{"compound": "m-hafnia", "system": "sulfur–nitrogen complex (S_O–N_O), charge -1, on the O site with 3 Hf at 2.04 to 2.14 Å and the O site with 4 Hf at 2.14 to 2.25 Å, atom: S with 5 Hf at 2.37 to 3.18 Å and 8 O at 2.67 to 3.01 Å, part of the defect", "method": "r2SCAN ΔSCF", "remark": "such values missed their lab check, which had only other elements", "S 2p BE shift referenced to the sulfur-on-oxygen defect with charge 0 [eV]": -0.19, "initial-state contribution to the S 2p core-level shift relative to substitutional S on the O site in charge state 0 [eV]": -0.18, "final-state contribution to the S 2p core-level shift relative to S on the O site in charge state 0 [eV]": -0.01}
{"compound": "diamond cubic silicon", "space_group": "Fd-3m", "system": "substitutional nickel (Ni_Si), most favourable atomic arrangement for each defect charge", "method": "HSE06", "remark": "the spin is unsure; a charge isn't stable at this strain", "charge transition level ε(-1/-2) relative to the VBM at -2% biaxial strain in the (001) plane, most favorable defect orientation [eV]": 1.085, "charge transition level ε(-1/-2) relative to the VBM at +2% biaxial strain in the (001) plane, most favorable defect orientation [eV]": 0.978}
{"compound": "monoclinic (P21/c) ZrO2 with La on 12.5% of the cation sites and compensating vacancies on 3.12% of the O sites, with the dopants filling adjacent cation planes in turn, normal to the polar phase's a axis", "system": "no external stress, supercell composition Zr28La4O62", "method": "r2SCAN", "remark": "not checked against measurements; a more distorted form of the stress-free polar phase is lower", "energy relative to the polar orthorhombic Pca2_1 phase [meV per formula unit]": -28.8}
{"compound": "unimolecular gas-phase decomposition of Hf(SiCl3)Cl3 to HfCl3 + SiCl3", "method": "PBE0-D3(BJ)//ωB97X-D3(BJ)", "remark": "not checked against measurements", "BDE(0 K) [eV]": 2.72}
{"compound": "2H-molybdenum disulphide", "space_group": "P63/mmc", "system": "molybdenum-site antimony (Sb_Mo)", "method": "DD-RSH-CAM", "remark": "this charge state isn't settled", "nearest-neighbour distance d_NN of Sb (neighbour: S), charge -3 [Å]": 2.55, "off-center displacement of Sb (charge state -3) [Å]": 0.04}
{"compound": "(10-10) facet of LaCl3", "system": "reaction La* + 3 Cl* + TMEDA(g) → La vacancy + LaCl3(TMEDA)(g) (TMEDA = tetramethylethylenediamine) at a top La atom (originally bonded to 8 Cl), in-plane supercell area: 1.96 nm2", "method": "rev-vdW-DF2//r2SCAN+rVV10", "remark": "not checked against measurements", "net reaction energy per atom removed [eV]": 2.43}
{"compound": "the reaction CH2CH* → C2H2* + H* on Si-terminated tetragonal WSi2(112)", "method": "rev-vdW-DF2", "remark": "this method missed its lab check", "activation energy from the adsorbed reactant [eV]": 1.37}
{"compound": "gas-phase reaction Nb(N(CH3)2)5 → Nb(CH3NCH2)(N(CH3)2)3 + HN(CH3)2", "method": "transition-state theory on PBE0-D3(BJ) with Lindemann falloff", "remark": "the same calculation in ωB97M-V missed its lab check on main-group rates", "log10 of the rate constant in s⁻¹ at 300 °C in 100 Pa of N2": 2.7}
{"compound": "reaction SeCl(SH)⁺(g) → Se(SH)(g) + Cl⁺(g)", "method": "ωB97M-V//ωB97X-D3(BJ)", "remark": "not checked against measurements", "dissociation energy at 0 K [eV]": 6.43}
{"compound": "gas-phase dissociative electron attachment e⁻ + AlMeBr → AlBr⁻ + CH3", "method": "CCSD(T)//ωB97X-D3(BJ)", "remark": "not checked against measurements", "0 K thermochemical limit for the reaction [eV]": 1.15}
{"compound": "an O vacancy near the interface of amorphous Al2O3 on amorphous SiO2", "system": "0.6 Å into the amorphous Al2O3 from interface 1", "method": "r2SCAN", "remark": "one site in one model; a lower structure may be missing; the same calculation in HSE06 missed its lab check", "ε(+2/0) − E_VBM, a-Al2O3 [eV]": 1.78}
{"compound": "OSG (SiCOH) with one methyl group per three Si atoms (modeled as Si30C10O55H30)", "system": "reaction Si-O + H2 → Si-H + H-O of one molecule with one Si-O bond, attack at the Si of one SiO4 unit, 1.61 Å bond taken as typical, leaving O shared by 2 Si with a bridging angle of 142°", "method": "r2SCAN on r2SCAN+rVV10 geometries", "remark": "barely checked against measurements; the glass is a bond-switching model; probably about 0.2 eV too low, to judge by coupled cluster on molecules", "ΔE‡ (relative to the separated gas molecule and glass) [eV]": 2.69, "E_a (from the molecule's lowest state next to the bond) [eV]": 2.72}
{"compound": "gas-phase reaction Te(iPr)2 → Te(iPr) + iPr", "method": "PBE0-D3(BJ)", "Te-C bond length to the leaving ligand in the reactant [Å]": 2.166, "summed Wiberg-Mayer bond order to the departing ligand": 0.94, "relaxed force constant of the bond that breaks [N/m]": 192, "total Bader charge of the departing ligand in the reactant complex [e]": -0.17, "vertical electronic dissociation energy (unrelaxed fragments) [kJ/mol]": 263}
{"compound": "product complex of the gas-phase reaction Ru(EtCp)(dmpd) + Si(NH2)4 → Ru(NHSi(NH2)3)(dmpd) + EtCpH", "system": "singlet; second reactant: a molecular model of an amino group; surface modeled: silicon nitride; EtCpH: 1-ethylcyclopentadiene, dmpd: 2,4-dimethylpentadienyl", "method": "ωB97X-D3(BJ)", "entropy minus the summed entropies of the isolated reactants, all at 1 bar and 298 K [J/(mol K)]": -194.7, "internuclear distance R(Ru–N) of the additional bond between the two reactant fragments [Å]": 2.15, "Mayer bond order (MBO) of the additional Ru–N bond linking the reactants": 0.51, "total Hirshfeld charge of the reactant 1 fragment [e]": 0.13}
{"compound": "amorphous SiO2 with 4.1 F per nm²", "system": "ligand transfer F* + AlCl(CH3)2 → CH3* + AlFCl(CH3), which hands CH3 to a top Si atom (originally bonded to 3 O and 1 F), 1.45 nm² cell", "method": "ωB97M-V//r2SCAN+rVV10", "remark": "r2SCAN+rVV10 missed its lab check on barriers; a higher saddle may lie on the way; one patch of a glass that a learned potential made", "reaction barrier with respect to the adsorbed reactant [eV]": 1.33, "saddle-point energy relative to the separated reactants [eV]": 0.51, "backward barrier from the adsorbed product state [eV]": 1.85, "effective barrier including desorption, defined as the largest rise from any state to a later state [eV]": 1.33}
{"compound": "gas-phase reaction Nb(NEtMe)5 + H2O → Nb(NEtMe)4(OH) + HNEtMe", "method": "r2SCAN-D4//PBE0-D3(BJ)", "remark": "not checked against measurements", "enthalpy of reaction at 298 K [kJ/mol]": -54.0}
{"compound": "thermally activated (plasma-free) ALD of Mo3Si on Mo3Si(110) with Si termination, half-cycles in the order MoI4, SiH2Cl2", "system": "doses: 10 Pa for 2 s then 100 Pa for 10 s, with 5 s purges", "method": "a mean-field microkinetic model on RPBE//rev-vdW-DF2 (worse than guessing on published processes)", "remark": "this model missed its lab check; growth from the precursor alone may be false; some by-products' volatility is assumed; self-limited growth, off the film's composition", "net Mo GPC at 100 °C [atoms/nm²]": 3.7, "net Si GPC at 100 °C [atoms/nm²]": 7.4}
{"compound": "single gas-phase pair of neutral Ga and As atoms", "system": "state: lowest found, ratio: interaction energy / unscreened nuclear repulsion energy", "method": "scalar-relativistic r2SCAN", "remark": "not checked against measurements", "Coulomb screening function at an internuclear distance of 0.25 Å": 0.176, "Coulomb screening function at an internuclear distance of 0.3 Å": 0.139, "Coulomb screening function at an internuclear distance of 0.35 Å": 0.107, "Coulomb screening function at an internuclear distance of 0.4 Å": 0.0842, "Coulomb screening function at an internuclear distance of 0.45 Å": 0.0679, "Coulomb screening function at an internuclear distance of 0.5 Å": 0.0550}
{"compound": "bare Ir(111)", "system": "C atom (in C9H15Pt; bonded to 3 H and Pt; C-Pt 2.05 Å) of the adsorbed product of the step Pt(MeCp)Me3 → C9H15Pt* + H* (Pt(MeCp)Me3 dissociates at a C-H bond of the ring's methyl), coverage 0.98 per nm²", "method": "PBEsol ΔSCF on r2SCAN+rVV10 geometries", "remark": "not checked against measurements; the product may have lower forms; a charge-transfer final state, so the main line may lie higher", "ΔBE(C 1s) vs. C bonded to 3 H and Pt in MeCpPtMe3(g), after adding the work function Φ of the adsorbate-free surface [eV]": 0.34}
{"compound": "interstitial O2 in amorphous In-Zn-O (In:Zn = 1:5)", "system": "mean over sites beside voids", "method": "HISS", "remark": "a learned potential made the glass; not checked against measurements, and a related check on crystals missed; the sites that gave a value needn't be typical", "effective U of the defect [eV]": 0.77}
{"compound": "zinc-blende SiGe", "space_group": "F-43m", "system": "B on Ge's site next to interstitial H, an ordered alloy, charge 0, C3v symmetry, local vibrational mode: the 2nd highest of 6, 2-fold degenerate", "method": "r2SCAN", "fraction of the mode's kinetic energy localized on the defect's B atom": 0.80, "squared amplitude of the normalized mass-weighted eigenvector on a Si atom 2.08 Å from the defect B, largest of 3 such values": 0.06, "fraction of the mode's kinetic energy on a Si atom 2.08 Å from the defect's B atom (2nd largest fraction among 3 such atoms)": 0.06, "squared amplitude of the normalised mass-weighted eigenvector on a Si atom 2.08 Å from the defect B, 3rd largest of 3 such values": 0.06}
{"compound": "vacuum-separated Hf0.5Zr0.5O2 (111) slab containing 5 cation planes and constructed from the non-centrosymmetric orthorhombic structure (space group Pca2_1)", "system": "polar axis along c, alternating Hf and Zr planes, 2 OH⁻ adsorbed on the positive surface and 2 H⁺ on the negative surface per 45 Å² cell", "method": "one-shot HSE06 on r2SCAN+rVV10 orbitals and geometries", "remark": "not checked against measurements; it may have no barrier to the lower form; sensitive to the arrangement of H; only metastable", "ΔIP vs. bare film (bulk VBM reference, mean of both surfaces) [eV]": -1.69}
{"compound": "SiC (silicon carbide)", "space_group": "P63mc", "system": "arsenic occupying the silicon site at a fault with the (4,1) stacking sequence on the (0001) plane, 4H polytype, Zhdanov notation read towards the Si face, charge state +1, referenced to its bulk cubic site on the lower-energy side of the polar fault", "method": "r2SCAN (VASP)", "remark": "not checked against measurements; uncertain by about 0.005 eV from the potential step across the fault", "E_seg (cubic stacking, 0.3 Å from the fault midplane toward the cation face) [eV]": 0.089, "E_site (cubic stacking, 2.2 Å from the fault midplane toward the anion face) [eV]": 0.021, "E_site at d = 2.8 Å from the fault center (cation-face side, hexagonal layer) [eV]": 0.134, "E_site (cubic stacking, 4.7 Å from the fault midplane toward the anion face) [eV]": -0.004, "E_site at d = 10.4 Å from the fault center (cation-face side, hexagonal layer) [eV]": 0.068}
{"compound": "amorphous In-Ga-Zn oxide (In:Ga:Zn = 1:3:6)", "system": "O atom (bonded to 1 Ga and 3 Zn at 1.91 to 1.98 Å), defect-free, quenched sample 3", "method": "LAK on r2SCAN geometries", "remark": "such values missed their lab check; a learned potential made the glass; the sign means little, as η is near 1", "¹⁷O NMR quadrupolar coupling parameter C_Q [MHz]": 1.72}